DFT results

1. Sn at the Σ13 (31-40)[0001] symmetric tilt grain boundary in hcp Ru, substituting for Ru 0.6 Å from the boundary plane, one solute atom per 0.83 nm²: r2SCAN meta-GGA (remark: this method missed its lab check) energy change on moving the solute from a substitutional site in bulk Ru to the segregation site -0.63 eV